Computed values

Calculations on the (10-10) surface of Ba2Pt4InSn in P-3m1 (4.0 Å film) with HSE06 yield a WF of 2.51 eV.

Calculations on the (10-10) surface of Ca2MgRh3 in P63/mmc (9.5 Å film) with HSE06 yield a WF of 2.92 eV.

Calculations on trigonal Ti3WAl2C2 (11-20) in P3m1 (film 7.5 angstroms in thickness) with HSE03 yield a WF of 3.38 eV.

Calculations on the (001) surface of IrPt2B2 in C2/m (10.8 Å film) with PBEsol yield a WF of 4.99 eV.

With MGGAC, we obtain for cubic MgYCu2 (110) in Fm-3m (film 11.6 angstroms in thickness) a WF of 3.28 eV.

Calculations on orthorhombic V3W3Cr2 (010) in Immm (film 10.7 angstroms in thickness) with r2SCAN yield a WF of 4.85 eV.

With r2SCAN, we obtain for the (100) surface of ZrMnPt2 in I-4m2 (3.9 Å film) a WF of 3.19 eV.

With r²SCAN+rVV10+SOC, we obtain for tetragonal HfPd2Cu (110) in P4/mmm (film 4.7 angstroms in thickness) (remark: doubtful) a WF of 4.24 eV.

With vdW-DF-C09, we obtain for tetragonal AuAg2S2 (101) in I4/mmm (film 3.6 angstroms in thickness) a WF of 5.82 eV.

With PBEsol, we obtain for Sc on the Hf site in a sheet of HfZrS2Te2 (1 of 6 replaced) a WF of 5.17 eV.

Calculations on a (11-20) film of Mg2YAs2 (roughly 11 angstroms thick, using the ordered phase's crystallographic axes, outermost magnesium atoms replaced by cadmium) with LDA yield a WF of 4.30 eV.

Calculations on a (010) film of Ag5Cu (t_film ≈ 8 Å, surface ∥ parent {11-20}_hex, Cd replacing the outermost Ag) with HSE06 yield a WF of 3.86 eV.